With HSE06 on r²SCAN geometries, we obtain for an O atom (bonded to 3 In and 1 Zn; 2.78 Å from the defect) at an O vacancy with one H 3.5 Å away (charge -1; as H on metal; the missing O was bonded to 1 Ga and 3 Zn; the metals nearest to the vacant site are Zn at 1.5 Å, Ga at 1.7 Å, Zn at 2.0 Å, In at 3.3 Å and Ga at 3.5 Å) in amorphous In-Ga-Zn oxide (In:Ga:Zn = 3:2:1) (remark: such values missed their lab check; a learned potential made the glass; metals trap two of the electrons, and in HSE06 such forms are almost never as stable as charge +1; the sign means little, as η is near 1) a C_Q(¹⁷O) of -1.78 MHz.
With HSE06 on r²SCAN geometries, we obtain for an O atom (bonded to 3 Ga; 3.95 Å from the defect) (the higher in coupling of 2 such) at interstitial H (charge +1; as a hydroxyl; nearest metals Ga at 2.4 Å, Ga at 2.5 Å, Ga at 2.7 Å, Ga at 3.0 Å and Ga at 3.5 Å) in amorphous Ga2O3 (remark: such values missed their lab check; a learned potential made the glass; includes a lasting rearrangement of the glass) a C_Q(¹⁷O) of 5.52 MHz.
Calculations on an O atom (bonded to 2 In and 2 Ga; 2.58 Å from the defect) at an O vacancy holding one H (charge -1; as H on metal; the missing O was bonded to 4 In; nearest metals In at 2.1 Å, In at 2.2 Å, In at 2.3 Å, In at 2.4 Å and Ga at 2.7 Å) in In-Ga-O in the amorphous phase (In:Ga at. ratio 2:1) with DFT (r2SCAN) (remark: such values missed their lab check; a learned potential made the glass; it may ionize in a larger cell; metals trap two of the electrons, and in HSE06 such forms are almost never as stable as charge +1) yield a C_Q(¹⁷O) of 3.41 MHz and a η (EFG) of 0.56.
Calculations on an O atom (bonded to 2 In, 1 Ga and 1 Zn at 2.02 to 2.16 Å) in a-In–Ga–Zn–O with cation ratio In:Ga:Zn = 2:1:2 (defect-free, quenched sample 6) with DFT (r2SCAN) (remark: such values missed their lab check; a learned potential made the glass; the sign means little, as η is near 1) yield a C_Q(¹⁷O) of 2.19 MHz and a η (EFG) of 0.93.
Calculations on an O atom (bonded to 2 In and 2 Zn; 2.78 Å from the defect) at an O vacancy holding one H (charge +1; as H on metal; the missing O was bonded to 4 In and 1 Zn; nearest metals Zn at 2.1 Å, In at 2.3 Å, In at 2.3 Å, In at 2.5 Å and In at 2.7 Å) in In-Zn-O in the amorphous phase (In:Zn at. ratio 2:1) with HSE06 on r²SCAN geometries (remark: such values missed their lab check; a learned potential made the glass) yield a C_Q(¹⁷O) of 2.35 MHz.
With HSE06 on r²SCAN geometries, we obtain for an O atom (bonded to 2 In and 2 Ga; 2.52 Å from the defect) at an O vacancy holding two H (charge 0; as two H on metals; the missing O was bonded to 1 In and 2 Ga; nearest metals Ga at 2.0 Å, Ga at 2.2 Å, In at 2.7 Å, In at 3.4 Å and In at 3.6 Å) in a-In–Ga–Zn–O with cation ratio In:Ga:Zn = 3:1:1 (remark: such values missed their lab check; a learned potential made the glass; the sign means little, as η is near 1) a C_Q(¹⁷O) of 2.70 MHz.
With HSE06 on r²SCAN geometries, we obtain for an O atom (bonded to 2 In and 1 Ga at 1.87 to 2.18 Å) in a-In–Ga–Zn–O with cation ratio In:Ga:Zn = 1:4:1 (defect-free, quenched sample 6) (remark: such values missed their lab check; a learned potential made the glass) a C_Q(¹⁷O) of 5.55 MHz.
With HSE06 on r²SCAN geometries, we obtain for an O atom (bonded to 2 In, 1 Ga and 1 Zn at 1.96 to 2.21 Å) in a-In–Ga–Zn–O with cation ratio In:Ga:Zn = 4:1:1 (defect-free, quenched sample 6) (remark: such values missed their lab check; a learned potential made the glass) a C_Q(¹⁷O) of -1.13 MHz.
Calculations on an O atom (bonded to 2 Ga and 2 Zn; 3.86 Å from the defect) at interstitial H (charge +1; as a hydroxyl; nearest metals Ga at 2.3 Å, Ga at 2.3 Å, Zn at 2.4 Å, Ga at 2.7 Å and Zn at 3.0 Å) in Ga-Zn-O in the amorphous phase (Ga:Zn at. ratio 1:1) with LAK on r²SCAN geometries (remark: such values missed their lab check; a learned potential made the glass; includes a lasting rearrangement of the glass) yield a C_Q(¹⁷O) of 3.59 MHz.
Calculations on an O atom (neighbours Zn at 1.85 Å (which has 4 O), Zn at 1.91 Å (4 O), Zn at 1.94 Å (4 O); 3.01 Å from the defect) at an O vacancy holding one H (charge -1; as H on metal; the missing O was bonded to 2 In, 1 Ga and 1 Zn; nearest metals In at 2.0 Å, In at 2.2 Å, Zn at 2.5 Å, Ga at 3.0 Å and Zn at 3.1 Å) in a-In–Ga–Zn–O with cation ratio In:Ga:Zn = 2:1:3 with HSE06 on r²SCAN geometries (remark: such values missed their lab check; a learned potential made the glass; metals trap two of the electrons, and in HSE06 such forms are almost never as stable as charge +1) yield a C_Q(¹⁷O) of 5.98 MHz and a η (EFG) of 0.25.
With LAK on r²SCAN geometries, we obtain for an O atom (bonded to 3 Ga; 3.74 Å from the defect) at an O vacancy holding two H (charge 0; as two H on metals; the missing O was bonded to 3 Ga; nearest metals Ga at 1.7 Å, Ga at 1.9 Å, Ga at 2.3 Å, Ga at 3.3 Å and Ga at 3.4 Å) in Ga-Zn-O in the amorphous phase (Ga:Zn at. ratio 5:1) (remark: such values missed their lab check; a learned potential made the glass) a C_Q(¹⁷O) of 3.20 MHz.
Calculations on an O atom (bonded to 2 Ga and 1 Zn at 1.82 to 1.90 Å) in Ga-Zn-O in the amorphous phase (Ga:Zn at. ratio 1:2) (defect-free, quenched sample 3) with DFT (r2SCAN) (remark: such values missed their lab check; a learned potential made the glass) yield a C_Q(¹⁷O) of 4.54 MHz and a η (EFG) of 0.29.
With LAK on r²SCAN geometries, we obtain for an O atom (bonded to 1 In and 3 Zn; 3.06 Å from the defect) at an O vacancy with one H 4.2 Å away (charge -1; as H on metal; the missing O was bonded to 4 Zn; the metals nearest to the vacant site are Zn at 1.5 Å, Zn at 1.7 Å, In at 2.1 Å, Zn at 2.7 Å and Zn at 3.3 Å) in a-In–Ga–Zn–O with cation ratio In:Ga:Zn = 1:1:4 (remark: such values missed their lab check; a learned potential made the glass; it may ionize in a larger cell; metals trap two of the electrons, and in HSE06 such forms are almost never as stable as charge +1) a C_Q(¹⁷O) of 2.72 MHz.
With LAK on r²SCAN geometries, we obtain for an O atom (bonded to 1 In, 1 Ga and 1 Zn; 3.13 Å from the defect) at an O vacancy holding one H (charge +1; as H on metal; the missing O was bonded to 1 Ga and 2 Zn; nearest metals Ga at 1.9 Å, Zn at 1.9 Å, Zn at 2.5 Å, Ga at 3.3 Å and Zn at 3.4 Å) in a-In–Ga–Zn–O with cation ratio In:Ga:Zn = 1:1:2 (remark: such values missed their lab check; a learned potential made the glass) a C_Q(¹⁷O) of 5.01 MHz.
Calculations on an O atom (bonded to 2 Ga and 1 Zn; 2.77 Å from the defect) at an O vacancy holding two H (charge 0; as two H on metals; the missing O was bonded to 2 Ga and 1 Zn; nearest metals Ga at 2.0 Å, Zn at 2.0 Å, Ga at 2.3 Å, Ga at 3.2 Å and Ga at 3.2 Å) in Ga-Zn-O in the amorphous phase (Ga:Zn at. ratio 2:1) with DFT (r2SCAN) (remark: such values missed their lab check; a learned potential made the glass) yield a C_Q(¹⁷O) of 5.83 MHz and a η (EFG) of 0.74.
Calculations on an O atom (bonded to 1 In, 1 Ga and 1 Zn; 3.29 Å from the defect) at interstitial H (charge +1; as a hydroxyl; nearest metals Ga at 2.3 Å, In at 2.6 Å, Ga at 2.8 Å, Ga at 2.8 Å and Ga at 2.9 Å) in a-In–Ga–Zn–O with cation ratio In:Ga:Zn = 1:2:1 with HSE06 on r²SCAN geometries (remark: such values missed their lab check; a learned potential made the glass) yield a C_Q(¹⁷O) of 5.42 MHz.